Calculated properties

## Si on C's site near the interface of SiO2 on 4H-SiC(11-20), 0.5 Å into the 4H-SiC from interface 1, at a site bonded to 4 Si
HISS results
remark: one site in one model; one charge is only metastable; includes a wider rearrangement of the stack; involves a charge that breaks a bond of the interface's own; the same calculation in HSE06 missed its lab check
(0/-1) charge transition level above the VBM of 4H-SiC: 3.81 eV